DFT results

r2SCAN shifted to the HSE06 gap predicts that K₂ErIO₆ (space group No. 166) (remark: 4f levels left out) has a photon energy hν at the 1 per micron onset of direct absorption of 4.78 eV, a calculated optical absorption onset relative to Eg of 0.73 eV, a photon energy hν at the 10 per micron onset of direct absorption of 5.30 eV, a coefficient of direct absorption for 589 nm light of 0.00 per μm and a photovoltaic efficiency limit of a 0.5 μm film from direct optical transitions of 0.0 %. r2SCAN shifted to the HSE06 gap gives LiRaYS3 (space group Cmcm) a photon energy hν at the 1 per micron onset of direct absorption of 3.38 eV, a calculated optical absorption onset relative to Eg of 0.51 eV, a photon energy hν at the 10 per micron onset of direct absorption of 4.26 eV, a coefficient of direct absorption for 589 nm light of 0.00 per μm and a photovoltaic efficiency limit of a 0.5 μm film from direct optical transitions of 1.7 %. r2SCAN+rVV10 shifted to the HSE06 gap gives C₁₆H₁₃FN₂O₆ (space group No. 4) a photon energy hν at the 1 per micron onset of direct absorption of 4.54 eV, a calculated optical absorption onset relative to Eg of 0.00 eV, a photon energy hν at the 10 per micron onset of direct absorption of 4.54 eV, a coefficient of direct absorption for 589 nm light of 0.00 per μm and a photovoltaic efficiency limit of a 0.5 μm film from direct optical transitions of 0.0 %. r2SCAN+rVV10 shifted to the HSE06 gap gives β-KrF₂ a photon energy hν at the 1 per micron onset of direct absorption of 5.25 eV, a calculated optical absorption onset relative to Eg of 0.48 eV, a photon energy hν at the 10 per micron onset of direct absorption of 6.08 eV, a coefficient of direct absorption for 589 nm light of 0.00 per μm and a photovoltaic efficiency limit of a 0.5 μm film from direct optical transitions of 0.0 %. r2SCAN shifted to the HSE06 gap gives RaCm2F8 (space group C2/m) a photon energy hν at the 1 per micron onset of direct absorption of 7.17 eV, a calculated optical absorption onset relative to Eg of 0.19 eV, a photon energy hν at the 10 per micron onset of direct absorption of 7.47 eV, a coefficient of direct absorption for 589 nm light of 0.00 per μm and a photovoltaic efficiency limit of a 0.5 μm film from direct optical transitions of 0.0 %. r2SCAN+rVV10 shifted to the HSE06 gap predicts that Li₂ReCl₆ (space group No. 148) has a photon energy hν at the 1 per micron onset of direct absorption of 3.14 eV, a calculated optical absorption onset relative to Eg of 0.14 eV, a photon energy hν at the 10 per micron onset of direct absorption of 3.32 eV, a coefficient of direct absorption for 589 nm light of 0.00 per μm and a photovoltaic efficiency limit of a 0.5 μm film from direct optical transitions of 2.5 %. r2SCAN shifted to the HSE06 gap predicts that Bi₂ClF₅ (space group No. 71) has a photon energy hν at the 1 per micron onset of direct absorption of 5.25 eV, a calculated optical absorption onset relative to Eg of 0.26 eV, a photon energy hν at the 10 per micron onset of direct absorption of 5.35 eV, a coefficient of direct absorption for 589 nm light of 0.00 per μm and a photovoltaic efficiency limit of a 0.5 μm film from direct optical transitions of 0.0 %. r2SCAN shifted to the HSE06 gap gives V₂O₅ (space group No. 43) a photon energy hν at the 1 per micron onset of direct absorption of 4.40 eV, a calculated optical absorption onset relative to Eg of 0.06 eV, a photon energy hν at the 10 per micron onset of direct absorption of 4.49 eV, a coefficient of direct absorption for 589 nm light of 0.00 per μm and a photovoltaic efficiency limit of a 0.5 μm film from direct optical transitions of 0.0 %. r2SCAN+rVV10 shifted to the HSE06 gap predicts that C34H42Cl2N2 (space group P-1) has a photon energy hν at the 1 per micron onset of direct absorption of 4.75 eV, a calculated optical absorption onset relative to Eg of 0.05 eV, a photon energy hν at the 10 per micron onset of direct absorption of 4.89 eV, a coefficient of direct absorption for 589 nm light of 0.00 per μm and a photovoltaic efficiency limit of a 0.5 μm film from direct optical transitions of 0.0 %. r2SCAN shifted to the HSE06 gap gives PbB₄O₇ (space group No. 31) a photon energy hν at the 1 per micron onset of direct absorption of 6.34 eV, a calculated optical absorption onset relative to Eg of 0.71 eV, a photon energy hν at the 10 per micron onset of direct absorption of 6.80 eV, a coefficient of direct absorption for 589 nm light of 0.00 per μm and a photovoltaic efficiency limit of a 0.5 μm film from direct optical transitions of 0.0 %. r2SCAN+rVV10 shifted to the HSE06 gap gives Rb₂K₃NaBr₆ (space group No. 12) a photon energy hν at the 1 per micron onset of direct absorption of 5.51 eV, a calculated optical absorption onset relative to Eg of 0.03 eV, a photon energy hν at the 10 per micron onset of direct absorption of 6.27 eV, a coefficient of direct absorption for 589 nm light of 0.00 per μm and a photovoltaic efficiency limit of a 0.5 μm film from direct optical transitions of 0.0 %. r2SCAN shifted to the HSE06 gap predicts that LuCuS₂ (space group No. 62) has a photon energy hν at the 1 per micron onset of direct absorption of 3.05 eV, a calculated optical absorption onset relative to Eg of 0.34 eV, a photon energy hν at the 10 per micron onset of direct absorption of 3.44 eV, a coefficient of direct absorption for 589 nm light of 0.00 per μm and a photovoltaic efficiency limit of a 0.5 μm film from direct optical transitions of 3.7 %.